Q: What does HSE06 give for K2MnCl4Br2(101) [I4/mmm] (22.6 Å film)?
A: The surface energy γ is 0.05 J m⁻².

Q: What does PBEsol give for the (100) surface of Sc5NO5 [C2/m] (14.0 Å film)?
A: The surface energy γ is 2.57 J m⁻².

Q: What does PET-MAD-S 1.6 (machine-learned potential) give for TiRhZn(11-20) [P-3m1] (6.5 Å film)?
A: The surface energy γ is 1.74 J m⁻².

Task: estimate the OFR2 result for the (101) surface of CoCuSn4 [P4/mmm] (14.4 Å film) (remark: doubtful: it includes the strain energy of another functional's geometry).
Answer: surface energy γ 0.67 J m⁻²